First-principles data

r2SCAN with HSE06 band edges predicts that antisite Te on the Zr sublattice in CaZr2TeO8 (No. 65) (growth conditions giving the lowest defect formation energy) (remark: further charges may be stable) has a defect formation energy ΔHD,q (q = +2, EF = EV) of -3.57 eV, a defect formation energy ΔHD,q (q = +1, EF = EV) of -1.04 eV and a defect formation energy ΔHD,q (q = 0, EF = EV) of 0.72 eV. HSE06 gives the YSc5N6 (10-1) surface (No. 12) (outermost layer YSc5N6, subsurface YSc5N6, from the bulk band edges) an electron affinity (EA) of 3.01 eV.